At the rev-vdW-DF2 level, CH3CH2I adsorbed on Mo(110) with a precoverage of 1.8 CH2CHCHCH2 nm⁻² (supercell area of 1.12 nm²) (remark: the layer has a lower arrangement that the search missed) shows a shortest bond from adsorbate I to surface Mo of 2.79 Å, a C-H bond length within the adsorbate of 1.10 Å, a C-C bond length within the adsorbate of 1.51 Å and a C-I bond length within the adsorbate of 2.32 Å.